Calculated properties

- Hf site occupied by Mg in a stack of amorphous HfO2 between two TiN(001) contacts with an extra 5.2 O per nm², 3.1 Å from the electrode's outer plane at interface 1, in the amorphous HfO2, at a site bonded to 1 N + 7 O, 8.6×10¹³ per cm²: DFT (PBEsol) (remark: one site in one model; includes a wider rearrangement of the stack; only its sign was checked against measurements) electron Schottky barrier shift (positive if the effective work function rises) 0.12 eV